When rhombohedral barium metaborate in No. 167 is calculated with r2SCAN+rVV10, the magnetic moment is 0.00 μ_B/atom. We ran r2SCAN+rVV10 on monoclinic Mg5ZnAs4 in No. 5 and found that its magnetic moment is 0.00 μ_B/atom. When 1T-hafnium(IV) selenide is calculated with r2SCAN+D4, the magnetic moment is 0.00 μ_B/atom. When LiAg3Te2 in P21 is calculated with r2SCAN+rVV10, the magnetic moment is 0.00 μ_B/atom. We ran r²SCAN on cubic NaMn4O8 in No. 216 and found that its magnetic moment is 0.85 μ_B/atom. We ran r²SCAN on tetragonal Na4SiSe4 in No. 114 and found that its magnetic moment is 0.00 μ_B/atom. When orthorhombic Li3AlSiO5 in No. 33 is calculated with r²SCAN, the magnetic moment is 0.00 μ_B/atom. When Sr3Cr4O7 in Cmmm is calculated with r2SCAN+U, the magnetic moment is 0.00 μ_B/atom. When orthorhombic zirconium diphosphide in No. 62 is calculated with LDA, the magnetic moment is 0.00 μ_B/atom. When rhombohedral CuCrTe2 in No. 160 is calculated with r²SCAN (remark: the magnetic order is undecided), the magnetic moment is 0.76 μ_B/atom. We ran r²SCAN on monoclinic KNiSn2O6 in No. 12 (remark: the magnetic order is undecided) and found that its magnetic moment is 0.10 μ_B/atom. When orthorhombic cesium metatitanate in No. 63 is calculated with r2SCANh, the magnetic moment is 0.00 μ_B/atom.